Simulation summary

crystal  space group  method  result
LaAu3Zn9  C2/m  r2SCAN  g(EF) 0.40 per eV per atom
WFe4Al3  P4/mmm  r2SCAN  W 5d partial density of states at the Fermi level per eV per W atom 0.46; Fe 3d partial density of states at the Fermi level per eV per Fe atom 0.70; Al 3p partial density of states at the Fermi level per eV per Al atom 0.13
Sc4Rh2Au  R-3m  r2SCAN  Sc 3d PDOS per atom integrated over occupied states 1.8; centre of gravity of the occupied Sc 3d states with respect to the Fermi energy -2.05 eV; Rh 4d PDOS per atom integrated over occupied states 8.5; centre of gravity of the occupied Rh 4d states with respect to the Fermi energy -2.76 eV; Au 5d PDOS per atom integrated over occupied states 9.5; centre of gravity of the occupied Au 5d states with respect to the Fermi energy -5.66 eV
RbNa2PO4  I-42m  HSE06  calculated smallest direct band-gap energy Eg,dir 6.10 eV; calculated Eg^SOC 6.02 eV